Simulation summary

formula & symmetry & theory & energy separation between the two highest valence bands [eV] \\
\hline
monoclinic ordered RuSe0.5S1.5 & P21 & r2SCAN meta-GGA & 0.00 \\
orthorhombic K3Mg2Br7 & Cmmm & r2SCAN+rVV10 & 0.03 \\
tetragonal Li2SrGeS4 & I-42m & r2SCAN meta-GGA & 0.36 \\
rhombohedral La3PrZr4O14 & R-3m & r2SCAN meta-GGA & 0.00 \\